Calculated properties

Compound & System & Functional & Remark & Polarisation switching barrier [meV per formula unit] \\
\hline
polar orthorhombic (Pca21) ZrO2 with N on 3.12% of the anion sites and H on 3.12% of the anion sites & stress-free, Zr32O60N2H2 cell, lowest unconstrained path found for polarization reversal in 32 formula units & DFT-LDA & not checked against measurements; its saddle is one of uniform reversal & 28.9 \\